YScTa2Ir4Sb3P [Pm] | DFT (PBEsol) | volume 19.9 Å³ per atom
CsClF6 [R-3, no. 148] | SevenNet-l3i5 (machine-learned potential) | lowest optical phonon at the zone centre (negative if imaginary) 28.66 cm⁻¹
intermetallic RhZn2Ga(0001) slab [P63/mmc, no. 194], slab thickness = 11.9 Å | DFT (LDA) | density of states within about 0.2 eV of the Fermi level 0.474 states/eV per atom
TaSn3S7Se [P3m1, no. 156], neutral Se-on-S antisite defect (site 7 of 7), 36-atom cell, μ_i = μ_i(pure element) | rev-vdW-DF2 (remark: doubtful: it includes the strain energy of another functional's geometry) | formation energy 0.37 eV
Sc5NO5(100) slab [C2/m, no. 12], slab thickness = 4.7 Å | hybrid DFT (HSE06) | work function 1.99 eV
indium aluminum arsenide (InAl5As6) [C2, no. 5], (100) facet, slab thickness = 12.2 Å | hybrid DFT (HSE06) | calculated band gap 1.71 eV
CoTeO3 [Pnma], (001) surface, 5.3 Å film | hybrid DFT (HSE06) (remark: not the ground state) | surface energy 0.28 J/m²
intermetallic MgZn2Al2(100) slab [I4/mmm, no. 139], slab thickness = 9.7 Å | DFT (LDA) (remark: doubtful: it includes the strain energy of another functional's geometry) | surface energy 1.15 J/m²
Hf3Ru2Ni [P4/mmm], (110) surface, 11.3 Å film | DFT (r2SCAN) | mean distance to the nearest neighbour 2.683 Å | distance between the film's outermost nuclei 9.232 Å | shortest distance between two atoms 2.561 Å
In2GaAlP4 [Pc], neutral In-on-P antisite (next to 1 Al, 2 Ga and 1 In), 32-atom cell | hybrid DFT (HSE06) (remark: doubtful: the moment doesn't fit the electron count, so bands are partly filled on this k-mesh) | calculated widest gap near the Fermi level 0.323 eV | calculated gap between filled and empty levels 0.000 eV | net spin moment of the cell 1 μB | largest spin moment on one atom 0.120 μB [expt.: undoped Al0.25Ga0.25In0.5P (alloy, F-43m): band gap 2.25 eV (disordered alloy, at direct-indirect crossover composition)]
strontium rhodium arsenide (SrRh2As2) [P21/c, no. 14], (100) facet, slab thickness = 8.4 Å | DFT (r2SCAN) | work function 4.01 eV
intermetallic CaAg3Ga3 [P21/m, no. 11] | DFT (PBEsol) (remark: without LO-TO splitting) | highest zone-center phonon frequency 213 cm⁻¹
intermetallic MgAg3Ga3(10-11) slab [R-3m, no. 166], slab thickness = 12.6 Å | DFT (r2SCAN) | work function 4.37 eV
intermetallic La4Pt3Au [Pmm2, no. 25] | r2SCAN+SOC | density of states within about 0.4 eV of the Fermi level 0.723 states/eV per atom
calcium silicon nitride [I-42d, no. 122] | PET-OMat-S (machine-learned potential) | lowest optical phonon at the zone centre (negative if imaginary) 145.9 cm⁻¹
SrAg2GeSi(100) slab [I4mm, no. 107], slab thickness = 8.7 Å | vdW-DF2 | calculated band gap 0.00 eV
yttrium manganese silicide (YMn2Si2) [I4/mmm, no. 139], (100) facet, slab thickness = 3.8 Å | PET-OMat-S (machine-learned potential) | surface energy 1.89 J/m²
rubidium chromium selenide (RbCrSe2) [P-3m1, no. 164], (11-20) facet, slab thickness = 5.7 Å | HSEsol (remark: doubtful: the run may have ended in a false, metastable or unconverged electronic or spin state) | ionization potential 4.00 eV
In2B25P27 [R3m, no. 160], pair in the far arrangement | hybrid DFT (HSE06) | calculated widest gap near the Fermi level 1.585 eV | calculated gap between filled and empty levels 1.585 eV | interaction energy of the pair (negative for attraction) -1.009 eV
Ru2CuAl3 [P4/nmm], neutral Al vacancy (8-fold site), 24-atom cell, from the pure elements | DFT (r2SCAN) | formation energy 2.42 eV
NiSbTe [P213], (001) surface, 9.4 Å film | r2SCAN+rVV10 | work function 4.57 eV
scandium manganese fluoride (ScMnF5) [C2/c, no. 15], Sb on the Mn site, 1 out of 4 | DD-RSH-CAM | calculated widest gap near the Fermi level 4.312 eV | calculated gap between filled and empty levels 4.312 eV | net spin moment of the cell 16 μB | largest spin moment on one atom 4.499 μB
gold oxide (AuO) [C2/c, no. 15], (001) facet, slab thickness = 7.7 Å | mBEEF | density of states within about 0.2 eV of the Fermi level 0.763 states/eV per atom
intermetallic SrAuZn3(100) slab [I4mm, no. 107], slab thickness = 8.5 Å | DFT (PBEsol) | work function 3.46 eV
calcium bismuth oxide (Ca5Bi3O12) [P-62m, no. 189], neutral Ca-on-Bi antisite defect, supercell size: 40 atoms | DFT (PBEsol) | density of states within about 0.4 eV of the Fermi level 0.264 states/eV per atom
calcium lanthanum telluride (CaLa3Te4) [Cmmm, no. 65], neutral Ca-on-La antisite defect (site 1 of 2), supercell size: 32 atoms | DFT (LDA) | density of states within about 0.4 eV of the Fermi level 0.438 states/eV per atom
yttrium manganese palladium silicide (YMnPdSi2), (100)-oriented film, ~8 Å thick, outermost Mn replaced by Cu | DFT (r2SCAN) | work function 4.19 eV
Ge2C(110) slab [I41/amd, no. 141], slab thickness = 14.7 Å | DFT (PBEsol) | density of states within about 0.2 eV of the Fermi level 0.236 states/eV per atom
intermetallic FeCoPt2 [I4/mmm, no. 139], neutral B at an interstitial site, 32-atom cell, μ_i = μ_i(pure element) | DFT (r2SCAN) | formation energy 0.86 eV
Ca3Mg4 [P63/m], neutral Ca interstitial, 28-atom cell, Mg-rich | hybrid DFT (HSE06) (remark: doubtful: it includes the strain energy of another functional's geometry) | formation energy 1.18 eV
TiIr6Rh [Fm-3m], Fe substituting for Rh, 1 in 4 | DFT (PBEsol) (remark: doubtful) | net spin moment of the cell 1.399 μB
intermetallic AuCu2Zn(110) slab [Pmm2, no. 25], slab thickness = 6.5 Å | hybrid DFT (HSE06) | work function 4.67 eV